DFT results

When AuSrSi (P6<sub>3</sub>/mmc) is calculated with r2SCAN, the formation energy from the elements is -0.71 eV/atom. We ran PBEsol on InAgCsFrCl<sub>6</sub> (F-43m) and found that its formation energy from the elements is -1.42 eV/atom. When Rh3Zn2In (P4/mmm) is calculated with r2SCAN, the formation energy from the elements is -0.47 eV/atom. We ran PET-MAD-S 1.6 (machine-learned potential) on Cu2CdSnSeSTe2 (Cm) and found that its formation energy from the elements is -0.37 eV/atom. When fluorite-type Sn<sub>2</sub>Pt (Fm-3m) is calculated with RPA@r2SCAN, the formation energy from the elements is -0.46 eV/atom. When InNaCs<sub>2</sub>Br<sub>6</sub> (Fm-3m) is calculated with MACE-MPA-0 (machine-learned potential), the formation energy from the elements is -1.56 eV/atom. We ran PBEsol on Y<sub>2</sub>AsTe (R-3m) and found that its formation energy from the elements is -1.57 eV/atom. When cadmium orthogermanate (Cd<sub>2</sub>GeO<sub>4</sub>) (C2/m) is calculated with SevenNet-l3i5+D3(BJ) (machine-learned potential), the formation energy from the elements is -1.29 eV/atom.